Simulation summary

MACE-MPA-0 (machine-learned potential) run on GeSiO4 in C2221, +1% biaxial strain in the (010) plane finished: lowest optical phonon at the zone centre (negative if imaginary) = 42.69 cm⁻¹
r²SCAN run on PdCu5Sn2 in Pm, +0.5% uniaxial strain along [100] finished: density of states within about 0.2 eV of the Fermi level = 0.289 states/eV per atom, energy relative to the unstrained cell = 0.143 meV/atom, uniaxial stress, positive in tension = 0.537 GPa